{"compound": "the reaction chd* → cyclo[CH2CHCHCHCHCH]* + H* on Ru(0001) precovered with 5.9 Cl per nm²", "system": "1.02 nm² cell, chd: 1,3-cyclohexadiene", "method": "rev-vdW-DF2", "remark": "this method missed its lab check on clean surfaces' barriers; any barrier to entering the layer is left out", "energy of the activated complex relative to the reactant in the gas phase [eV]": -0.99}
{"compound": "splitting of SiH3OC(CH3)(CHC(CH3)(O))* on Rh(100) into co-product adsorbates acetylacetonate (acac*) and SiH3*", "system": "acac: acetylacetonate", "method": "r2SCAN+rVV10//rev-vdW-DF2", "remark": "the same calculation in rev-vdW-DF2 missed its lab check; it probably has a faster way to split; only an estimate, as no saddle converged; a reactant or product has no intact minimum", "energy of the activated complex relative to the reactant in the gas phase [eV]": -1.34}